Calculated properties

Ni(NO) adsorbed on the NiSi (010) facet terminated by nickel and silicon (b axis shortest, c axis longest)
functional: rev-vdW-DF2
closest Ni(ads)–Si(surf) contact: 2.20 Å
shortest bond between an Ni atom of the adsorbate and an Ni atom of the surface: 2.36 Å
closest N(ads)–Si(surf) contact: 1.76 Å
closest O(ads)–Si(surf) contact: 1.72 Å
adsorbate Ni–N bond length: 1.88 Å
adsorbate N–O bond length: 1.46 Å